Computed values

According to DFT (r2SCAN), Y2PdGa2 in C2/m, no. 12 has a density of electronic states g(E) within roughly 0.2 eV on either side of the Fermi level of 0.599 states/eV per atom.
At the hybrid DFT (HSE06) level, the Ru(Ta) defect (site 1 of 3) in HfZr2Ta3N6 in P3m1, no. 156 (1 in 12) shows a density of electronic states g(E) within roughly 0.4 eV on either side of the Fermi level of 0.232 states/eV per atom.
At the optB88-vdW level, HfV6P4 in P-6m2, no. 187 (remark: doubtful: the average over energy may be far from the value at the Fermi level itself, and can even change the other way) shows a density of electronic states g(E) within roughly 0.4 eV on either side of the Fermi level of 0.857 states/eV per atom.
According to BEEF-vdW, RbCuCl3 in I4/mcm, no. 140 (remark: doubtful: it includes the strain energy of another functional's geometry) has an E_form of -1.25 eV atom⁻¹.
At the PBEsol+DMFT level, CrCoGe in Cmcm, no. 63 shows a maximum dynamically screened moment of a d shell in the paramagnetic state of 2.932 Bohr magnetons and a max. d-shell μ_inst of 3.311 Bohr magnetons.
According to hybrid DFT (HSE06), a (101) film of LaRu2Sb2 (about 8 Å thick (on the ordered crystal's own axes), with Bi for the outermost Sb) has a density of electronic states g(E) within roughly 0.2 eV on either side of the Fermi level of 0.460 states/eV per atom.
At the HSEsol level, MgZrPd2(110) in P4/mmm, no. 123 (6.8 Å film) shows a computed E_g of 0.00 eV.
At the DFT (LDA) level, the (010) surface of MnSnSb2O8 in Cmmm (3.4 Å film) (remark: not the ground state) shows a vacuum work function of 6.25 eV.